Formula; Symmetry; Functional; Remark; Energy of formation [eV/atom]; measured
GeO2; R32; PBEsol+D3(BJ); -; -1.6; GeO2 (hexagonal, P3121): formation enthalpy -551 kJ/mol (298 K)
BiO6PPb2; P4/mmm; DFT (PBEsol); -; -1.1; -
Ba2LaO6Ta; Amm2; MACE-MPA-0 (machine-learned potential); -; -3.1; -
HfMoSe3Te; P3m1; MACE-MPA-0 (machine-learned potential); doubtful: it includes the strain energy of another functional's geometry; -0.7; -
ordered Sn0.5Ge0.5S; R-3m; TPSS; doubtful: it includes the strain energy of another functional's geometry; -0.3; -
Y3CrO6; Cmc21; PBE+U; -; -3.5; -
CdZnS2; P3m1; r2SCAN meta-GGA; -; -0.9; -
Mo4S5SeTe2; P3m1; DFT-LDA; doubtful: it includes the strain energy of another functional's geometry; -0.8; -
In3Mg; Pm-3m; SCAN; doubtful: it includes the strain energy of another functional's geometry; -0.1; -
GeSc2Se2Te2; I-4m2; AM05; doubtful: it includes the strain energy of another functional's geometry; -1.0; -
CrO6W; Cmm2; LAK; doubtful: it includes the strain energy of another functional's geometry; -1.9; -
Dy5Ni2Sb; I4/mcm; DFT (PBE); -; -0.5; -